First-principles data

Formula	Symmetry	Method	Remark	Mixing enthalpy with respect to Pnma MgTiO3 and Pnma MgZrO3 [meV atom⁻¹]
ordered MgZr0.75Ti0.25O3	#2	DFT (r2SCAN)	doubtful: the cell and its end members may not have kept one structure	9.814